compound; case; method; remark; ground-state Bader charge of Mo [e]; atoms-in-molecules (AIM) charge on Mo with the core vacancy present and its charge counted [e]
pristine Mo(110); "surface Mo atom (bonded to 10 Mo, and to Al of the adsorbate; 0.1 Å below the adsorbate-free surface's top heavy atom) beside intact adsorbed AlMeCl2, θ = 0.89 nm⁻²"; r²SCAN on r²SCAN+rVV10 geometries; at best metastable, as a reacted form is lower; -0.48; -0.94